DFT results

Calculations on rhombohedral Nb2WC2 (R3m, #160) with r²SCAN+SOC yield a ρλ product along [001] of 7.176 10⁻¹⁶ Ω m². Calculations on trigonal Y3PdAg2 (P-3m1, #164) with DFT (PBEsol) yield a ρλ product along [001] of 13.71 10⁻¹⁶ Ω m², a Poisson's ratio νH in the Hill approximation of 0.338, a longitudinal sound velocity vl (polycrystalline) of 4.108 km s⁻¹, a polycrystalline shear wave velocity of 2.033 km s⁻¹ and a Debye temperature derived from elastic moduli of 241.7 K. With DFT (PBEsol), we obtain for tetragonal SrNi2B2N (I4/mmm, #139) (constrained to the SrRh2B2N lattice) a ρλ product along [001] of 15.70 10⁻¹⁶ Ω m². Calculations on hexagonal NbSe2 (P63/mmc, #194) (constrained to the CuSe2 lattice) with r2SCAN meta-GGA yield a ρλ product along [001] of 11.31 10⁻¹⁶ Ω m².